Calculated properties

We ran PET-OMat-S (machine-learned potential) on monoclinic CrTiCN in Cm (+3.6% strain along the [010] axis, no transverse cell relaxation) and found that its energy relative to the unstrained cell is 15.41 meV/atom and its uniaxial stress, positive in tension is 15.47 GPa.

When monoclinic Zr6CP5 in C2/m is calculated with SevenNet-l3i5 (machine-learned potential), the bulk modulus is 135 GPa.